* tetragonal PdMoTiHf [P4mm]: r2SCAN electronic DOS in a window of about ±0.4 eV centered on the Fermi energy 0.667 states/eV per atom
* Nb4Mn5Al [P4/mmm], neutral Nb vacancy (14-fold site), 40-atom cell: PBEsol electronic DOS in a window of about ±0.4 eV centered on the Fermi energy 0.816 states/eV per atom, spin polarisation near the Fermi level -30.63 %, net spin magnetic moment per cell 10.82 Bohr magnetons, maximum local spin moment 2.147 Bohr magnetons
* Rh3In4 [R-3m], neutral In interstitial, 28-atom cell: BEEF-vdW electronic DOS in a window of about ±0.4 eV centered on the Fermi energy 0.377 states/eV per atom
* tetragonal ordered La₃Sn₀.₅Ge₀.₅ [P4/mmm]: r²SCAN+SOC electronic DOS in a window of about ±0.4 eV centered on the Fermi energy 1.131 states/eV per atom
* cubic InNi₄Tm [F4̄3m], neutral In vacancy (VIn), 24-atom cell: PBEsol (remark: doubtful) electronic DOS in a window of about ±0.4 eV centered on the Fermi energy 1.935 states/eV per atom, net spin magnetic moment per cell 7.419 Bohr magnetons
* trigonal AsP [P3m1], neutral P vacancy (VP), 36-atom cell: SCAN+rVV10 electronic DOS in a window of about ±0.4 eV centered on the Fermi energy 0.198 states/eV per atom
* orthorhombic NiCoTa₄ [Cmme]: r2SCAN electronic DOS in a window of about ±0.4 eV centered on the Fermi energy 0.855 states/eV per atom
* hexagonal Sn₅Cu₆Au [P6̄m2], Mn dopant on a Cu site (MnCu) (site 1 of 3), 1 in 18: HSE06 electronic DOS in a window of about ±0.4 eV centered on the Fermi energy 0.317 states/eV per atom, spin polarisation near the Fermi level -5.90 %, net spin magnetic moment per cell 4.097 Bohr magnetons, maximum local spin moment 4.201 Bohr magnetons
* BiPS [Pnma]: LDA electronic DOS in a window of about ±0.4 eV centered on the Fermi energy 0.144 states/eV per atom
* tetragonal Zn₅NiPd [P4/mmm], neutral Zn interstitial (Znᵢ), 28-atom cell: TASK electronic DOS in a window of about ±0.4 eV centered on the Fermi energy 0.300 states/eV per atom
* Ba3Pd2Zn4 [C2/m], Li substituting for Zn (next to 1 Pd and 2 Zn), 1 in 12: r²SCAN+rVV10 electronic DOS in a window of about ±0.4 eV centered on the Fermi energy 0.603 states/eV per atom
* tetragonal Zn₂NbTi₉ [P4/mmm]: MVS electronic DOS in a window of about ±0.4 eV centered on the Fermi energy 1.163 states/eV per atom
* tetragonal AuBa₂Sb [P4/mmm], Sr dopant on a Ba site (SrBa), 6.25% Sr: AM05 electronic DOS in a window of about ±0.4 eV centered on the Fermi energy 0.345 states/eV per atom
* triclinic MoWTi₂C₃ [P1]: r²SCAN+rVV10 electronic DOS in a window of about ±0.4 eV centered on the Fermi energy 0.347 states/eV per atom
* tetragonal Al₃Ni₉C [P4/mmm]: OFR2 electronic DOS in a window of about ±0.4 eV centered on the Fermi energy 0.609 states/eV per atom
* monoclinic SnGaAg₄Au₄ [C2]: PBEsol electronic DOS in a window of about ±0.4 eV centered on the Fermi energy 0.283 states/eV per atom, ΔE_mix vs. C2/c Au₂Ag₂Ga and C2/c Au₂Ag₂Sn 6.709 meV/atom
* tetragonal SnTa₂ [I4/mmm], Ti dopant on a Ta site (TiTa), 1 in 18: HSE06 electronic DOS in a window of about ±0.4 eV centered on the Fermi energy 0.341 states/eV per atom
* orthorhombic Al₃Nb₁₂Ti [Pmmm], neutral Al-on-Nb antisite (AlNb) (site 4 of 5), 32-atom cell: PBEsol electronic DOS in a window of about ±0.4 eV centered on the Fermi energy 1.019 states/eV per atom
* Ta5CN4 [P-6m2]: HISS electronic DOS in a window of about ±0.4 eV centered on the Fermi energy 0.200 states/eV per atom, shear modulus (VRH average) 277.0 GPa, Young's modulus E in the Hill approximation 666.9 GPa, elastic stiffness coefficient c11 737.8 GPa, elastic stiffness coefficient c12 207.7 GPa, elastic stiffness coefficient c13 134.7 GPa
* SrInAlGe2 [P3m1]: rev-vdW-DF2 electronic DOS in a window of about ±0.4 eV centered on the Fermi energy 0.143 states/eV per atom
* CsCl-type FeSi, Ag dopant on a Fe site (AgFe), 6.25% Ag: LDA (remark: doubtful) electronic DOS in a window of about ±0.4 eV centered on the Fermi energy 0.519 states/eV per atom
* rhombohedral GaAg₂Ba₄ [R3̄m], Cd dopant on an Ag site (CdAg), 1 in 8: r2SCAN electronic DOS in a window of about ±0.4 eV centered on the Fermi energy 0.747 states/eV per atom
* trigonal Al₂Co₃Mn [P3̄m1], Ga dopant on an Al site (GaAl) (site 3 of 3), 1 in 12: LDA electronic DOS in a window of about ±0.4 eV centered on the Fermi energy 0.679 states/eV per atom, spin polarisation near the Fermi level 49.10 %, net spin magnetic moment per cell 24.57 Bohr magnetons, maximum local spin moment 2.667 Bohr magnetons
* trigonal Fe₂Si₃ [P3̄m1], Ru dopant on a Fe site (RuFe), 1 in 18: HISS electronic DOS in a window of about ±0.4 eV centered on the Fermi energy 0.357 states/eV per atom